Simulation summary

- Ag5Sn2 (P-1, no. 2): TM density of states within about 0.2 eV of the Fermi level 0.324 states/eV per atom
- C5MoSi3W (R3m, no. 160): hybrid DFT (HSE06) density of states within about 0.2 eV of the Fermi level 0.224 states/eV per atom
- Ba2FeO6Pt (Fm-3m, no. 225), biaxially strained by +1.6% in the (110) plane, cell otherwise fixed: OFR2 density of states within about 0.2 eV of the Fermi level 0.449 states/eV per atom, spin polarisation near the Fermi level -45.86 %, largest spin moment on one atom 3.788 μB
- hexagonal B2Hf, uniaxial strain ε = +1% along [0001]: DFT (PBEsol) density of states within about 0.2 eV of the Fermi level 0.102 states/eV per atom, energy relative to the unstrained cell 1.224 meV/atom, uniaxial stress, positive in tension 4.285 GPa